Computed values

[r²SCAN+rVV10] (110)-oriented silicon in which every top surface atom carries one H atom, etch step (*Si)(*SiH)2SiH + HF(g) → (*Si)(*SiH)2SiF + H2(g) (HF replacing H), cell area 1.25 nm²: final-state length of the newly formed Si–F bond = 1.62 Å
[r²SCAN+rVV10] dimerized Si0.5Ge0.5(100) with OH at the Si end and H at the Ge end of each dimer, on alternating sides of the row, etch step (*Ge)(*GeH)(*Si)Si(OH) + HF(g) + HF(g) → (*Ge)(*Si)SiF(OH) + *GeH2 + HF(g) (HF breaking the Si-Ge dimer bond, with a second HF as the proton's relay), target Si bound before the step to O at 1.66 Å, another Si at 2.36 Å and two Ge neighbours at 2.40 and 2.46 Å, 2.46 Å bond severed, in-plane cell area 1.22 nm² (remark: one random arrangement of the alloy): final-state length of the newly formed Si–F bond = 1.61 Å, final-state length of the newly formed Ge–H bond = 1.53 Å
[r²SCAN+rVV10] amorphous Si3N4 with 4.3 NH2 and 4.3 NH per nm², etch step (*N)2(*NH)SiF + HF(g) + H2O(g) → (*N)(*NH)SiF2 + *NH + H2O(g) (HF breaking the Si-N back bond (to *N), with H2O as the proton's relay), at the Si that starts bonded to F at 1.61, N at 1.70, N at 1.78 and N at 1.82 Å, whose 1.78 Å bond breaks, 1.16 nm² cell (remark: its edge-sharing tetrahedra may be unusually reactive; one patch of a glass that a learned potential made; one site of one small amorphous model; the surface is metastable, as it has a lower form): final-state length of the newly formed Si–F bond = 1.66 Å, final-state length of the newly formed N–H bond = 1.02 Å
[r²SCAN+rVV10] α-cristobalite SiO2(101) with 4.9 single silanols per nm², etch step (*O)3SiF + F2(g) → (*O)2SiF2 + *OF (F2 breaking the Si-O back bond), 1.63 nm² cell: product-state length of the new Si-F bond = 1.57 Å, product-state length of the new O-F bond = 1.45 Å